DFT results

cubic TaRu₂Zn [Fm3̄m], Ru-99 Mossbauer data
functional: r2SCAN meta-GGA
δ(Ru) relative to metallic Ru: -0.28 mm/s
Ru quadrupole coupling constant: 0.00 mm/s

monoclinic Bi₃AlMo₂O₁₂ [C2/c]
functional: r2SCAN meta-GGA
electron effective mass: 4.70 m0